Calculated properties

compound	space group	system	method	remark	result
CuAgGeS3	P1, No. 1	-	PBEsol	-	formation energy -0.30 eV atom⁻¹
ordered In2S1.5Se1.5	Pm, No. 6	two-dimensional structure, 2-layer slab	rVV10	doubtful	work function 4.94 eV
Al3B5P5As3	P3m1, No. 156	point defect Se_P (site 1 of 5), substitution level 1/15	PBEsol	doubtful: the cells may differ in a second way, such as a distortion that only some of them made, so their differences needn't come from the stated change	substitution energy 1.30 eV
YCuIn5	P4/mmm, No. 123	neutral point defect Vac_Y, 28-atom supercell, elemental reference states	PET-OMat-S (machine-learned potential)	-	defect formation enthalpy ΔH_f 1.86 eV
RhPt2Zn4	I4/mmm	neutral Zn vacancy, 28-atom cell	r²SCAN	-	avg. 1NN radial relaxation around the defect (+ outward, − inward) -0.034 angstrom; largest host-atom relaxation distance 0.063 angstrom
Tl2HgSe2	P2_1/c, No. 14	neutral point defect Hg_i, 30-atom supercell, elemental reference states	r²SCAN	-	defect formation enthalpy ΔH_f 1.02 eV
tantalum(IV) oxide (TaO2)	P2_1/c, No. 14	(001) slab, t_film = 5.1 Å	SG4	-	EA 3.71 eV
La3Cu2Zn	P4/mmm, No. 123	(110) slab, t_film = 5.1 Å	HSE06	-	theoretical E_g 0.00 eV